Calculated properties

## sodium aluminum sulfide NaAlS₂ [#164]
SevenNet-0+D3(BJ) (machine-learned potential) results
energy of formation: -1.31 eV/atom